crystal & symmetry & system & method & remark & calculated band gap [eV] \\
\hline
RuZr$_{2}$Ge$_{2}$ & P4/mbm & +0.5% uniaxial strain along [110] & r2SCAN & - & 0.00 \\
CuBa$_{2}$LiO$_{4}$ & P4/mmm & - & PBEsol & doubtful & 0.29 \\